First-principles data

Q: What does hybrid DFT (HSE06) give for Tl2MgSnS4 in I-42m?
A: The calculated least direct gap is 1.45 eV and the calculated band gap with spin-orbit coupling is 1.24 eV.